DFT results

SevenNet-l3i5 (machine-learned potential) run on ordered CdS0.5Te0.5 (R3m), R3m chemical order, 12% hetero-pairs finished: relative energy vs. the R3m ordering with 25% heteroatomic pairs = -0.640 meV/atom
PET-OMat-S (machine-learned potential) run on ordered HgS0.5Se0.5 (R3m), R3m chemical order, 50% hetero-pairs finished: relative energy vs. the R3m ordering with 25% heteroatomic pairs = -0.206 meV/atom